Calculated properties

InAlN₂ [P3m1]
functional: r²SCAN+rVV10
K0: 171 GPa